Ti2V2Si3Pd (Pm), [001] axis strained uniaxially by +2%; r2SCAN meta-GGA; lattice parameter along the a axis: 5.100 angstrom; lattice parameter b: 3.571 angstrom; lattice constant c: 6.454 angstrom; mass per unit volume: 5.494 g cm⁻³; mean NN distance: 2.456 angstrom; shortest Pd–neighbor distance in the first coordination shell: 2.351 angstrom
In2SeS (P-3m1), under biaxial strain of +1% in the (0001) plane; PBE+D3(BJ); lattice parameter along the a axis: 3.985 angstrom; lattice constant c: 16.28 angstrom; mass per unit volume: 5.054 g cm⁻³; mean NN distance: 2.601 angstrom; shortest S–neighbor distance in the first coordination shell: 2.555 angstrom; distance from sulfur to the furthest atom in its first coordination sphere: 2.555 angstrom